oxidation of the Ge–Sn linkage in the GeSn model compound GeH2(OH)–SnH3 with AcOOH in H2O, 3 additional explicit water molecules, 1 M etchant, single-step oxidation
functional: r2SCAN-D4/SMD//B3LYP-D4
remark: this method missed its lab check
relative Gibbs energy of the TS referenced to separated reactants (Ge-O forms, Sn-O forms, Ge-Sn breaks, O-O breaks, H transfers, 25 °C): 87.7 kJ/mol

aqueous cleavage of the Al-O bond of Al(OH)2(H2O)-OSi(OH)3 (a cluster model of a silicate of Al) by water (helped by NH3), 1 M etchant, +3 explicit H2O, hydrolytic cleavage
functional: LC-ωPBE-D3(BJ)/SMD//B3LYP-D4
remark: this method missed its lab check; includes the metal's uptake of water; the metal may hold too few waters; forms with a further bridge, which can be much lower, were left out
free energy of the activated complex relative to the isolated reactants, Al-O rupture and H transfer, 25 °C: 28.8 kJ/mol

the aqueous cleavage of the Sn-N bond of SnF3-NHSn(OH)3 (a cluster model of the oxidised surface of a nitride of Sn) by OH⁻, 3 further explicit waters, etchant at 1 mol/L, hydrolysis
functional: ωB97M-V/SMD//B3LYP-D4
remark: this method missed its lab check; no saddle was found, so a constrained structure stands in for it; includes the metal's uptake of water; the metal may hold too few waters; forms with a further bridge, which can be much lower, were left out
Gibbs free energy of activation for Sn–N bond cleavage at 25 °C relative to the separated reactants: -159.7 kJ/mol